DFT results

| Crystal | Space group | Method | Remark | Volume [Å^3/atom] |
|---|---|---|---|---|
| Cd$_3$PbS$_4$ | No. 8 | DFT (PBEsol) | - | 25.2 |
| Au$_2$Ge$_2$Np | No. 69 | MACE-MPA-0 (machine-learned potential) | not the ground state | 20.3 |